Computed values

* C3 Hf2 Nb1 (P-3m1), +1.6% uniaxial strain along [0001], other dimensions held: r2SCAN+SOC D(E) averaged from about 0.2 eV below to about 0.2 eV above E_F 0.251 states/eV per atom, strain energy E_s 5.086 meV per atom, axial stress under uniaxial loading (tensile positive) 8.262 GPa
* TiPdNiGa (F-43m), on the lattice of TiPdNiAl: DFT (PBEsol) D(E) averaged from about 0.2 eV below to about 0.2 eV above E_F 0.828 states/eV per atom, mean magnitude of the group velocity on the Fermi surface 2.957 10⁵ m/s, maximum local spin moment 0.000 Bohr magnetons
* Mg1 Sc1 Si2 (P4/mmm): MS-B86bl D(E) averaged from about 0.2 eV below to about 0.2 eV above E_F 0.467 states/eV per atom, mean magnitude of the group velocity on the Fermi surface 6.500 10⁵ m/s
* RuPt (P4/nmm): MS1 D(E) averaged from about 0.2 eV below to about 0.2 eV above E_F 0.816 states/eV per atom, mean magnitude of the group velocity on the Fermi surface 5.626 10⁵ m/s
* Co2 Ge2 La1 Zr1 (P-3m1): DFT (PBEsol) D(E) averaged from about 0.2 eV below to about 0.2 eV above E_F 0.699 states/eV per atom
* Ta2C (R-3m): HSEsol D(E) averaged from about 0.2 eV below to about 0.2 eV above E_F 0.470 states/eV per atom, mean magnitude of the group velocity on the Fermi surface 4.345 10⁵ m/s
* Ag2AuZn3 (R-3m): LAK D(E) averaged from about 0.2 eV below to about 0.2 eV above E_F 0.279 states/eV per atom
* Ga1 Mg2 Si1 (Amm2): r2SCAN+D3(BJ) D(E) averaged from about 0.2 eV below to about 0.2 eV above E_F 0.166 states/eV per atom, mean magnitude of the group velocity on the Fermi surface 9.800 10⁵ m/s, ħω_p (directional average) 4.825 eV, direction-averaged ρλ 22.81 10⁻¹⁶ Ω m²